PBE gives ScAlBN3 [P3m1] (at the lattice parameters of GaAlBN3) a mean distance to the nearest neighbour of 1.721 Å and a mean distance from the Sc site to its 4 nearest neighbours of 1.974 Å.

PBEsol predicts that Li2Ga2Se3S [Cm] (+2% biaxial strain in (001), no Poisson relaxation) has a mean distance to the nearest neighbour of 2.364 Å, a shortest distance from Ga to its first shell of neighbours of 2.281 Å and a longest distance from Ga to its first shell of neighbours of 2.562 Å.

PBEsol predicts that InAlP2 [P-4m2] (uniaxial strain ∥ [001]: +1%, transverse dimensions constant) has a mean distance to the nearest neighbour of 2.428 Å, a shortest distance from Al to its first shell of neighbours of 2.393 Å and a longest distance from Al to its first shell of neighbours of 2.393 Å.

r²SCAN gives Ta4Nb2N3 [Cm] (+2% biaxial strain in (001), no Poisson relaxation) a mean distance to the nearest neighbour of 2.177 Å, a shortest distance from Ta to its first shell of neighbours of 2.170 Å and a longest distance from Ta to its first shell of neighbours of 2.190 Å.

r²SCAN predicts that Pt8GeSi7 [Pm] (-2.25% biaxial strain in (010), no Poisson relaxation) has a mean distance to the nearest neighbour of 2.405 Å, a shortest distance from Pt to its first shell of neighbours of 2.384 Å and a longest distance from Pt to its first shell of neighbours of 2.927 Å.

PBE+D3(BJ) gives Sn4S5Se3 [P3m1] (+3% biaxial strain in (0001), no Poisson relaxation) a mean distance to the nearest neighbour of 2.665 Å, a shortest distance from Se to its first shell of neighbours of 2.722 Å and a longest distance from Se to its first shell of neighbours of 2.731 Å.

rev-vdW-DF2 predicts that CrAsBr [P-6m2] (at the lattice parameters of MoAsBr) has a mean distance to the nearest neighbour of 2.504 Å and a mean distance from the Cr site to its 6 nearest neighbours of 2.504 Å.

r²SCAN predicts that Hf3ZrO8 [Amm2] (+1.6% biaxial strain in (100), no Poisson relaxation) has a mean distance to the nearest neighbour of 2.056 Å, a shortest distance from Hf to its first shell of neighbours of 2.045 Å and a longest distance from Hf to its first shell of neighbours of 2.066 Å.

PBEsol predicts that ZnPtF6 [R-3] (+1% uniaxial strain along [11-20], other dimensions held) has a mean distance to the nearest neighbour of 1.952 Å, a shortest distance from Zn to its first shell of neighbours of 2.018 Å and a longest distance from Zn to its first shell of neighbours of 2.026 Å.

r²SCAN predicts that Si2C3 [I-4m2] (uniaxial strain ∥ [001]: +2.4%, transverse dimensions constant) has a mean distance to the nearest neighbour of 1.831 Å, a shortest distance from Si to its first shell of neighbours of 1.869 Å and a longest distance from Si to its first shell of neighbours of 1.875 Å.

PBEsol gives CoNiSi4 [P4/mmm] (+2% biaxial strain in (001), no Poisson relaxation) a mean distance to the nearest neighbour of 2.333 Å, a shortest distance from Co to its first shell of neighbours of 2.328 Å and a longest distance from Co to its first shell of neighbours of 2.328 Å.

rev-vdW-DF2 predicts that NiVN2Br2 [P-6m2] (on the lattice of FeVN2Br2) has a mean distance to the nearest neighbour of 2.087 Å and a mean distance from the Ni site to its 6 nearest neighbours of 2.513 Å.